First-principles data

crystal & symmetry & case & method & result \\
\hline
Hf2Zr5N8 & R-3m & (0001) surface & DFT-r2SCAN & surface energy per unit area 0.6 J/m2 \\
rhombohedral KLa12BiSn2O24 & R3, No. 146 & - & DFT-r2SCAN & theoretical density 5.90 g/cc; ΔE vs. competing phases 123 meV per atom; cohesion energy 6.23 eV atom⁻¹ \\
Ga27AsN26 & I-4m2 & - & DFT-r2SCAN & theoretical density 6.10 g/cc; ΔE vs. competing phases 52 meV per atom; cohesion energy 4.37 eV atom⁻¹; electronic density of states at the Fermi level N(E_F) 0.02 per eV per atom \\
trigonal GaZrSe3 & P-3m1, No. 164 & - & r2SCAN+rVV10 & B_0 34 GPa \\
orthorhombic Nb2B3 & Cmcm, No. 63 & - & DFT-r2SCAN & formation enthalpy -0.8 eV atom⁻¹ \\
tetragonal RbKSi2 & P-42c, No. 112 & - & DFT-r2SCAN & net spin moment 0.0 μB/atom \\
(310) monoclinic Fe2Pt3Al surface & C2/m, No. 12 & - & DFT-r2SCAN & surface energy per unit area 1.7 J/m2 \\
trigonal ScGeTe3 & P-31m, No. 162 & - & r2SCAN+rVV10 & theoretical density 5.34 g/cc; ΔE vs. competing phases -22 meV per atom; cohesion energy 3.93 eV atom⁻¹ \\
FrLiAl4Sb2Te4 & P1 & - & r2SCAN+D4 & atomic volume 32 Å3/atom \\
Pb3As2S8 & R-3c & - & HSE06 with spin-orbit coupling & calculated bandgap 2.2 eV \\
(010) orthorhombic Cs4NiPtAs4 surface & Amm2, No. 38 & - & the study of adsorption in HSE06+D4 (starting from r2SCAN's structures) & energy of adsorption of CO from the D4-corrected HSE06 hybrid functional -0.71 eV \\
tetragonal Nb5Tl2Te2 & I4/mmm, No. 139 & - & DFT-PBEsol & formation enthalpy -0.2 eV atom⁻¹ \\
monoclinic RhCu9Al8 & P2/c, No. 13 & neutral copper-site vacancy & DFT-r2SCAN & net magnetic moment of the vacancy supercell relative to the pristine supercell 0.00 μ_B \\
rhombohedral BaIn3Ta4O12 & R-3m, No. 166 & - & DFT-r2SCAN & net spin moment 0.0 μB/atom \\
(11-24) trigonal TbYSb2 surface & P-3m1, No. 164 & - & r2SCAN+rVV10 & surface energy per unit area 1.1 J/m2 \\
orthorhombic BaHfSeS2 & Pnma, No. 62 & - & DFT-r2SCAN & atomic volume 26 Å3/atom \\
triclinic Mo10As7 & P1, No. 1 & spin-unpolarized & DFT-r2SCAN & formation enthalpy -0.2 eV atom⁻¹ \\
RhSn10Ge4AsO32 & Fmmm & - & DFT-r2SCAN & atomic volume 11 Å3/atom \\
(10-3) monoclinic B14As3P11 surface & C2, No. 5 & - & r2SCAN+rVV10 & ionization potential (IP) 5.7 eV \\
monoclinic trititanium pentoxide & C2/m, No. 12 & - & DFT-r2SCAN & B_0 193 GPa \\
triclinic Sc8Ti7N14 & P-1, No. 2 & dilute Cu impurity & DFT-r2SCAN & copper heat of solution 3.32 eV; ΔH_sol(Cu) at saturation 3.32 eV; change in supercell volume due to one Cu atom 1.2 Å3; enthalpy of solution at saturation relative to that from the pure element 0.00 eV \\
rhombohedral Sb7Te & R3m, No. 160 & - & r2SCAN+D4 & B_0 36 GPa \\
Cd3AsI2Br & Pm & - & r2SCAN+rVV10 & shear modulus G 7 GPa; tensile modulus 19 GPa \\
monoclinic CuZnTi4N3 & Cm, No. 8 & - & OFR2 & atomic volume 11 Å3/atom \\